DFT results

## ScAl7N8 in Cm, monoclinic, palladium in an interstitial position (Pd_i), atomically ordered alloy
r²SCAN with HSE06 band edges results
remark: a lower state may be missing; the carriers may be the host's own; a charge may not be stable; a further charge may be stable
upper limit of the stable charge-state range: 4 e

## diniobium nitride in P-31m, trigonal, magnesium in an interstitial position (Mg_i)
PBEsol on r²SCAN geometries results
remark: not checked against measurements
Mg defect formation energy (reference: elemental bulk Mg): 6.78 eV